Calculated properties

At the LC-ωPBE level, substitutional zinc (site 1 of 2) in germanium-III (1 in 48) (remark: doubtful) shows a calculated largest Eg near the Fermi energy of 4.127 eV and a calculated E_LUMO − E_HOMO of 4.127 eV.
According to r²SCAN, Ge4 Hf1 Pd4 Zr3 [Pm, #6] has a crystallographic density Dx of 9.487 g cm⁻³, a ⟨dNN⟩ of 2.617 Å, a lattice parameter a of 6.696 Å, a unit-cell edge length b of 3.953 Å, a unit-cell edge length c of 7.726 Å and a β (conventional cell) of 90.03 degrees.
According to r2SCAN+SOC, Nb substituting for Al in L12 TiAl3 [Pm-3m] (1 in 24) has a substitution energy E_sub of 0.0 eV.
At the r²SCAN level, a neutral barium monovacancy (next to 3 Au) in Ag1 Au5 Ba8 [I-4, #82] (28-atom cell) shows an avg. 1NN radial relaxation around the defect (+ outward, − inward) of 0.306 Å and a maximum host-atom displacement of 0.673 Å.
According to PBEsol+DMFT, Al6 Fe3 Mn1 Pt2 [I4mm, #107] has a long-time d-shell moment in the paramagnet (maximum over sites) of 1.863 μ_B, a largest instantaneous d-shell magnetic moment of 2.467 μ_B and a quasi-particle mass in units of the bare band mass of 2.552.
According to rev-vdW-DF2, neutral hydrogen in an interstitial position in In4 S1 Se3 [P3m1, #156] (32-atom cell) (remark: doubtful: the moment doesn't fit the electron count, so bands are partly filled on this k-mesh) has a total spin moment ms of the cell of 0.557 μ_B and a largest local spin magnetic moment μ_spin of 0.050 μ_B.
According to GW (G0W0@r2SCAN), a neutral germanium monovacancy (site 1 of 2) in Ge5 N8 Zr1 [I-4, #82] (28-atom cell) has a calculated largest Eg near the Fermi energy of 0.891 eV and a calculated E_LUMO − E_HOMO of 0.891 eV.
According to HSE06, the (100) surface of NbIr [Pmma] (13.7 Å film) (remark: doubtful: it includes the strain energy of another functional's geometry) has a surface energy γ of 2.2 J m⁻².
At the r²SCAN level, a (11-20) slab of Al1 Co1 Rh1 Ru1 [P3m1, #156] (6.8 Å film) shows a magnetization M of 0.8 μB/atom.
At the HSE06 level, As substituting for C (site 2 of 2) in 4H-SiC [P63mc] (1 in 36) (remark: doubtful: it includes the strain energy of another functional's geometry) shows a substitution energy E_sub of 4.7 eV.
At the PET-OMat-S (machine-learned potential) level, a neutral scandium monovacancy in Ga1 In2 N5 Sc2 [R-3m, #166] (30-atom cell, from the pure elements) shows a formation enthalpy of 8.1 eV.
According to HSE06, a (100) slab of Mo1 Ta6 W1 [I4/mmm, #139] (9.1 Å film) has a calculated energy gap of 0.0 eV.
According to LDA, nickel incorporated on the zinc sublattice (site 1 of 3) in In1 Pt3 Sr2 Zn4 [C222, #21] (1 in 12) (remark: doubtful: it includes the strain energy of another functional's geometry) has a substitution energy E_sub of 1.0 eV.
According to BLYP, the (0001) surface of AgCu8 [R-3] (18.8 Å film) has an average DOS within approximately ±0.2 eV of the Fermi level of 0.295 states/eV per atom.
According to r2SCAN+SOC, a (100) slab of stannite-type Cu2HgGeS4 (5.5 Å film) (remark: doubtful: it includes the strain energy of another functional's geometry) has a surface energy γ of 0.6 J m⁻².
According to PET-MAD-S 1.6 (machine-learned potential), niobium incorporated on the hafnium sublattice in Al1 Hf4 P1 [I422, #97] (1 in 16) has a substitution energy E_sub of 0.3 eV.
According to TASK, nitrogen incorporated on the oxygen sublattice (site 8 of 8) in Nb1 O10 Ta3 [Cm, #8] (5% N) has a total spin moment ms of the cell of 0.996 μ_B and a largest local spin magnetic moment μ_spin of 0.605 μ_B.
According to HSE06, a (11-20) slab of Fe2 Ni1 Pt1 [R-3m, #166] (6.5 Å film) has a magnetization M of 1.9 μB/atom.
According to MACE-MPA-0 (machine-learned potential), iridium incorporated on the yttrium sublattice in yttrium hexaboride [Pm-3m, #221] (1 in 4) has a substitution energy E_sub of 5.1 eV.
According to HISS, a (11-20) slab of La5 N1 S4 [R-3m, #166] (6.0 Å film) has a calculated energy gap of 0.0 eV.
According to PBEsol, a (100) slab of sodium chromate(VI) [I-42m, #121] (5.5 Å film) has an EA of 3.3 eV.
According to rVV10, an atomically thin sheet of Br2 Nb1 Se2 [C2/m, #12] (2 layers) has an ionization potential (IP) of 5.3 eV.
According to r²SCAN, a (010) slab of Hg1 Se2 Zn1 [Cm, #8] (10.3 Å film) has a surface energy γ of 0.3 J m⁻².
According to HSE06, C3 Hf2 Ta2 [R3m, #160] has a calculated energy gap of 0.0 eV.